DFT results

crystal	space group	functional	hyperbolic window width [eV]	interband ε_2 averaged over 800–2500 nm
orthorhombic AlGa₆Mg₃	#71	r2SCAN	0.00	84
tetragonal Pt₃PdSr₂Sb₄	#115	r2SCAN	0.00	30
HfZr6Al	P4/mmm	r2SCAN	0.00	54
monoclinic AlHf₄Sc	#12	r2SCAN	0.00	49
tetragonal NbTa₇	#139	r2SCAN	0.00	7.8
monoclinic PdCo₂Se₄	#12	r2SCAN	0.00	26
orthorhombic Rh₄La₃Si₄	#71	r2SCAN	0.00	41
Mg2RhZn6	P42/mnm	r2SCAN	0.00	45
Mg3In13	P4/mmm	r2SCAN	0.00	100
tetragonal Co₃Fe₄	#139	r2SCAN	0.00	17
orthorhombic In₃PdSr₄	#25	r2SCAN	0.00	24
hexagonal Au₃Pt₂La	#191	r2SCAN	0.00	58
monoclinic In₃Cu₂Ca₃	#12	r2SCAN	0.00	32
tetragonal Sn₂Pd₉La	#123	r2SCAN	0.00	37
trigonal SnSiSe₃	#162	r²SCAN+rVV10	0.19	2.9
orthorhombic CuLa₄N	#59	r2SCAN	0.00	33